{"compound": "TiCu2Ir", "space_group": "Pmm2", "method": "GGA-PBEsol", "formation energy from the elements [eV per atom]": -0.3}
{"compound": "CaCu2P4", "space_group": "I4/mmm", "method": "r²SCAN", "density of electronic states g(E) within roughly 0.2 eV on either side of the Fermi level [states/eV per atom]": 0.308}
{"compound": "tetragonal Ga₂Mn", "space_group": "No. 123", "method": "LDA", "V/N [A^3/atom]": 15}
{"compound": "PtPd5", "space_group": "P-6m2", "method": "HISS", "density of electronic states g(E) within roughly 0.2 eV on either side of the Fermi level [states/eV per atom]": 1.478}
{"compound": "trigonal Ga₇InSe₆S₂", "space_group": "No. 156", "method": "PET-OMAD-S+D3(BJ) (machine-learned potential)", "B_0 [GPa]": 40}
{"compound": "orthorhombic Zn₂CdMgO₄", "space_group": "No. 65", "system": "[010], [001] shear strain component = +1.5%", "method": "GGA-PBEsol", "E(ε) − E(0) [meV atom⁻¹]": 0.167, "σ_shear [GPa]": 0.368}
{"compound": "infinite-layer CuSrO₂", "space_group": "No. 123", "system": "ε_biax = -1.6% in the (001) plane", "method": "optPBE-vdW", "V/N [A^3/atom]": 13}
{"compound": "orthorhombic Al₂GaP₃", "space_group": "No. 44", "method": "HSE06", "computed band gap [eV]": 2.3}